At the DFT-PBE level, a neutral vacancy on the oxygen sublattice (site 1 of 3) in orthorhombic Ta2O5 (#65) (supercell size: 28 atoms, chemical potential limit: O-rich) shows a formation energy of 5.76 eV.

At the PBEsol+D3(BJ) level, a neutral vacancy on the copper sublattice in fluorite-type Al2Cu (supercell size: 24 atoms, chemical potential limit: Al-rich) (remark: doubtful: it includes the strain energy of another functional's geometry) shows a formation energy of 1.48 eV.

According to DFT-PBEsol, a neutral indium interstitial in L12 Mg3In (#221) (supercell size: 32 atoms, chemical potential limit: In-rich) has a formation energy of 2.15 eV.

At the MACE-MPA-0 (machine-learned potential) level, a neutral vacancy on the bromine sublattice (site 4 of 4) in monoclinic ordered Hf0.5Zr0.5Br4 (#3) (30-atom supercell, elemental reference states) (remark: doubtful: it includes the strain energy of another functional's geometry) shows a formation energy of 2.82 eV.

At the PET-MAD-S 1.6 (machine-learned potential) level, a neutral vacancy on the zirconium sublattice in trigonal ZrNbN2 (#164) (32-atom supercell, elemental reference states) shows a formation energy of 3.54 eV.

According to revPBE, neutral antimony on the arsenic site in trigonal Ge2SbAsTe5 (#156) (36-atom supercell, elemental reference states) (remark: doubtful: it includes the strain energy of another functional's geometry) has a formation energy of -0.17 eV.

At the DFT-PBE level, a neutral vacancy on the scandium sublattice (site 3 of 4) in monoclinic Y3Sc4InN8 (#6) (32-atom supercell, elemental reference states) shows a formation energy of 8.59 eV.

At the DFT-PBE level, neutral bismuth on the tellurium site (next to 2 Bi and 1 Sb) in a sheet of BiSbTe3 (20-atom supercell, elemental reference states) shows a formation energy of 1.10 eV.

According to DFT-r2SCAN, a neutral copper interstitial defect in rhombohedral MgCdSn2O6 (#146) (40-atom supercell, elemental reference states) has a formation energy of 3.63 eV.

According to SevenNet-l3i5 (machine-learned potential), a neutral vacancy on the germanium sublattice (site 1 of 10) in monoclinic ordered Ge0.8125Si0.1875 (#8) (supercell size: 32 atoms, chemical potential limit: Ge-rich) has a formation energy of 1.73 eV.

According to DFT-PBEsol, a neutral vacancy on the germanium sublattice (site 2 of 3) in rhombohedral ordered Ge0.25Si0.75 (#146) (supercell size: 24 atoms, chemical potential limit: Si-rich) has a formation energy of 3.37 eV.

At the r2SCAN+rVV10 level, neutral arsenic on the phosphorus site (site 6 of 6) in triclinic Al5InGa2P6As2 (#1) (32-atom supercell, elemental reference states) (remark: doubtful: it includes the strain energy of another functional's geometry) shows a formation energy of 0.17 eV.

According to DFT-PBEsol, a neutral vacancy on the iron sublattice in cubic FeMn (#221) (supercell size: 32 atoms, chemical potential limit: Fe-rich) has a formation energy of 2.18 eV.

At the DFT (LDA) level, a neutral hydrogen interstitial defect in trigonal ZrSeTe (#156) (27-atom supercell, elemental reference states) shows a formation energy of 0.19 eV.

According to PET-OMAD-S (machine-learned potential), a neutral Hf vacancy in HfNbC2 (Pmmn) (32-atom cell, from the pure elements) has a formation energy of 7.17 eV.

At the DFT (LDA) level, a neutral vacancy on the magnesium sublattice (site 2 of 2) in trigonal Mg4GeSiO8 (#156) (28-atom supercell, elemental reference states) (remark: doubtful: it includes the strain energy of another functional's geometry) shows a formation energy of 10.82 eV.

At the LAK level, a neutral Te vacancy (site 4 of 6) in ScSb3Te6 (Cm) (30-atom cell, from the pure elements) (remark: doubtful: it includes the strain energy of another functional's geometry) shows a formation energy of 0.62 eV.

According to SevenNet-0 (machine-learned potential), a neutral vacancy on the aluminum sublattice in tetragonal ordered Ga0.5Al0.5P (#122) (32-atom supercell, elemental reference states) has a formation energy of 3.35 eV.

According to PET-OMAD-S (machine-learned potential), neutral tantalum on the ruthenium site in tetragonal TiTaRu2 (#123) (32-atom supercell, elemental reference states) has a formation energy of 0.82 eV.

At the DFT-PBE level, a neutral Li vacancy (site 1 of 2) in Li2TaNbO6 (R3) (40-atom cell, from the pure elements) (remark: doubtful: it includes the strain energy of another functional's geometry) shows a formation energy of 5.08 eV.

At the MACE-MPA-0 (machine-learned potential) level, a neutral vacancy on the cadmium sublattice (site 2 of 6) in trigonal Cd6SSe5 (#156) (36-atom supercell, elemental reference states) shows a formation energy of 2.48 eV.

According to PET-OMat-S (machine-learned potential), a neutral Cl vacancy (5-fold site) in Na6MnCl8 (Fm-3m) (30-atom cell, from the pure elements) has a formation energy of 4.02 eV.

According to PET-MAD-S 1.6 (machine-learned potential), neutral mercury on the tellurium site (next to 6 Hg) in trigonal Hg2Sb2Te5 (#164) (36-atom supercell, elemental reference states) (remark: doubtful: it includes the strain energy of another functional's geometry) has a formation energy of 0.29 eV.

According to DFT-PBEsol, a neutral vacancy on the oxygen sublattice (site 4 of 5) in monoclinic In2GeSiO7 (#8) (33-atom supercell, elemental reference states) has a formation energy of 3.60 eV.